Calculated properties

With DFT-PBE, we obtain for orthorhombic GeSnO$_3$ (space group #38) (keeping the GeTiO$_3$ lattice) a mean nearest-neighbor separation of 1.956 angstrom and a mean bond length between the Sn site and its 4 nearest neighbours of 1.965 angstrom.

Calculations on cubic Rh$_3$O$_4$ (space group #227) (keeping the Co$_3$O$_4$ lattice) with DFT-PBEsol yield a mean nearest-neighbor separation of 1.886 angstrom and an average distance from the Rh site to the atoms in its nearest-neighbour shell of 1.903 angstrom.

Calculations on spinel ZnGa2O4 (space group Fd-3m) (+3% uniaxial strain along [111], other dimensions held) with DFT-PBEsol yield a mean nearest-neighbor separation of 1.996 angstrom, a shortest O–X distance (X in the first shell) of 1.988 angstrom and a distance from oxygen to the furthest atom in its first coordination sphere of 2.018 angstrom.

With DFT-PBE, we obtain for monoclinic Ta$_3$VO$_8$ (space group #10) (+2% (001) biaxial strain, out-of-plane dimension fixed) a mean nearest-neighbor separation of 2.004 angstrom, a shortest Ta–X distance (X in the first shell) of 1.908 angstrom and a distance from tantalum to the furthest atom in its first coordination sphere of 2.192 angstrom.

Calculations on rhombohedral lead(II) metasilicate (space group #155) (keeping the PbGeO$_3$ lattice) with DFT-PBE yield a mean nearest-neighbor separation of 2.032 angstrom and a mean bond length between the Si site and its 6 nearest neighbours of 1.944 angstrom.

With DFT-r2SCAN, we obtain for trigonal HgZn$_2$SeTe$_2$ (space group #156) (+4.5% (10$\bar{1}$0) biaxial strain, out-of-plane dimension fixed) a mean nearest-neighbor separation of 2.642 angstrom, a shortest Hg–X distance (X in the first shell) of 2.731 angstrom and a distance from mercury to the furthest atom in its first coordination sphere of 2.925 angstrom.

With DFT-PBEsol, we obtain for hexagonal Cr$_4$AlN$_3$ (space group #194) (keeping the Ti$_4$AlN$_3$ lattice) a mean nearest-neighbor separation of 2.140 angstrom and an average distance from the Cr site to the atoms in its nearest-neighbour shell of 2.077 angstrom.

Calculations on cubic LaPd$_3$ (space group #221) (keeping the ScPd$_3$ lattice) with DFT-PBE yield a mean nearest-neighbor separation of 2.835 angstrom and a mean bond length between the La site and its 12 nearest neighbours of 2.835 angstrom.

With DFT-PBEsol, we obtain for Ag2YTe2F (space group Cmmm) (on the lattice of Na2YTe2F) a mean nearest-neighbor separation of 2.706 angstrom and a mean bond length between the Ag site and its 8 nearest neighbours of 3.224 angstrom.

With DFT-PBE, we obtain for rhombohedral Pd$_3$Ag$_3$Sn$_2$ (space group #166) (keeping the Pd$_3$Cu$_3$Sn$_2$ lattice) a mean nearest-neighbor separation of 2.666 angstrom and an average distance from the Ag site to the atoms in its nearest-neighbour shell of 2.879 angstrom.

With DFT-PBEsol, we obtain for monoclinic Ce$_3$ZrO$_8$ (space group #12) (+1.5% (100) biaxial strain, out-of-plane dimension fixed) a mean nearest-neighbor separation of 2.264 angstrom, a shortest O–X distance (X in the first shell) of 2.219 angstrom and a distance from oxygen to the furthest atom in its first coordination sphere of 2.776 angstrom.

Calculations on orthorhombic Fe$_3$PtPdNi (space group #38) (+1.6% strain along the [100] axis, no transverse cell relaxation) with DFT-PBE yield a mean nearest-neighbor separation of 2.586 angstrom, a shortest Fe–X distance (X in the first shell) of 2.539 angstrom and a distance from iron to the furthest atom in its first coordination sphere of 2.829 angstrom.

Calculations on TaWMo2Se8 (space group Cm) (+2.25% uniaxial strain along [010], other dimensions held) with PBE+D3(BJ) yield a mean nearest-neighbor separation of 2.544 angstrom, a shortest Ta–X distance (X in the first shell) of 2.569 angstrom and a distance from tantalum to the furthest atom in its first coordination sphere of 2.576 angstrom.

With DFT-PBE, we obtain for trigonal Mg$_5$ZnO$_6$ (space group #157) ([11$\bar{2}$0]–[0001] shear strain: +2.25%) a mean nearest-neighbor separation of 1.987 angstrom, a shortest Mg–X distance (X in the first shell) of 1.981 angstrom and a distance from magnesium to the furthest atom in its first coordination sphere of 2.004 angstrom.

With DFT-PBEsol, we obtain for orthorhombic ordered Ge$_{0.5}$Si$_{0.5}$O$_2$ (space group #31) ([001]–[100] shear strain: +4.5%) a mean nearest-neighbor separation of 1.797 angstrom, a shortest Si–X distance (X in the first shell) of 1.767 angstrom and a distance from silicon to the furthest atom in its first coordination sphere of 1.844 angstrom.

With PBE+D3(BJ), we obtain for trigonal ordered TiS$_{0.5}$Se$_{1.5}$ (space group #156) (keeping the Sn$_2$SSe$_3$ lattice) a mean nearest-neighbor separation of 2.581 angstrom and a mean bond length between the Ti site and its 6 nearest neighbours of 2.595 angstrom.

With DFT-PBEsol, we obtain for Ba2TiReO6 (space group Fm-3m) (same cell size and shape as Sr2TiReO6) a mean nearest-neighbor separation of 2.114 angstrom and a mean bond length between the Ba site and its 12 nearest neighbours of 2.763 angstrom.

With DFT-PBE, we obtain for monoclinic Zr$_2$CN (space group #12) (+3.6% (001) biaxial strain, out-of-plane dimension fixed) a mean nearest-neighbor separation of 2.341 angstrom, a shortest Zr–X distance (X in the first shell) of 2.339 angstrom and a distance from zirconium to the furthest atom in its first coordination sphere of 2.453 angstrom.

Calculations on tetragonal Pb$_3$ZrTi$_2$O$_9$ (space group #99) (+2.25% (001) biaxial strain, out-of-plane dimension fixed) with DFT-PBE yield a mean nearest-neighbor separation of 2.048 angstrom, a shortest Zr–X distance (X in the first shell) of 1.915 angstrom and a distance from zirconium to the furthest atom in its first coordination sphere of 2.106 angstrom.

With DFT-PBE, we obtain for tetragonal NaLaVO$_4$ (space group #107) ([001]–[100] shear strain: +3.6%) a mean nearest-neighbor separation of 2.049 angstrom, a shortest O–X distance (X in the first shell) of 1.842 angstrom and a distance from oxygen to the furthest atom in its first coordination sphere of 2.336 angstrom.

Calculations on monoclinic MnFe$_2$Co (space group #10) (+2% (001) biaxial strain, out-of-plane dimension fixed) with DFT-PBE yield a mean nearest-neighbor separation of 2.447 angstrom, a shortest Fe–X distance (X in the first shell) of 2.436 angstrom and a distance from iron to the furthest atom in its first coordination sphere of 2.509 angstrom.

With DFT-PBEsol, we obtain for YS (space group Fm-3m) (on the lattice of LaS) a mean nearest-neighbor separation of 2.904 angstrom and a mean bond length between the Y site and its 6 nearest neighbours of 2.904 angstrom.

With DFT-PBE, we obtain for a sheet of As2Te3 a mean nearest-neighbor separation of 2.733 angstrom, a thickness between the outermost atoms of 6.102 angstrom, a lattice parameter a of 4.048 angstrom, a b-axis length of 10.24 angstrom and an average distance from the Te site to the atoms in its nearest-neighbour shell of 2.800 angstrom.

Calculations on a sheet of Sb2SeTe2 (+1.2% biaxial strain in its plane) with DFT-PBE yield a mean nearest-neighbor separation of 3.019 angstrom, a thickness between the outermost atoms of 7.010 angstrom, a shortest Se–X distance (X in the first shell) of 3.050 angstrom and a distance from selenium to the furthest atom in its first coordination sphere of 3.050 angstrom.